DFT results

Compound & Space group & System & Functional & Calculated E$_{g}$ [eV] & observed \\
\hline
Sc2GaN3 & P-3m1 & +1% biaxial strain in the (0001) plane, other dimensions held & HSE06 & 1.9 & - \\
Na4SnO3 & Cc & - & r²SCAN & 2.1 & - \\
theta-tantalum nitride & #187 & +1% biaxial strain in the (0001) plane & r²SCAN & 0.0 & unstrained TaN (ε, hexagonal, P-62m): band gap = 0 eV (a metal, no gap) \\
lead scandium tantalate (Pb$_{2}$ScTaO$_{6}$) & #123 & - & HSE03 & 2.9 & - \\